First-principles data

| formula | symmetry | functional | remark | result |
|---|---|---|---|---|
| Bi₂Rh₃Te₂ | C2/m | r²SCAN+rVV10 | - | exfoliation energy 34.0 meV/Å²; exfoliation energy 118 meV/atom; layer states at Fermi level 0.53 per eV per atom; layer work function 4.26 eV; layer thickness between outermost nuclei 4.40 Å |
| OSTi | P2₁/m | r²SCAN+rVV10 | - | exfoliation energy 16.3 meV/Å²; exfoliation energy 48 meV/atom; exfoliation energy from a better stacking 18.5 meV/Å²; layer ionisation energy 6.33 eV; layer electron affinity 5.41 eV |
| C₂₂H₁₈CuEr₂N₂O₁₈ | P-1 | r²SCAN+rVV10 | 4f levels left out | exfoliation energy 18.1 meV/Å²; exfoliation energy 25 meV/atom; layer ionisation energy 5.48 eV; layer electron affinity 3.50 eV |
| V7Se12 | C2/m | r²SCAN+rVV10 | - | exfoliation energy 24.7 meV/Å²; exfoliation energy 39 meV/atom; exfoliation energy from a better stacking 25.5 meV/Å²; layer states at Fermi level 0.35 per eV per atom; layer work function 5.72 eV |